Calculated properties

Calculations on the scandium indium nitride ScIn4N5 (Pnnm) with DFT-r2SCAN yield a mean atomic volume of 15.4 Å^3/atom.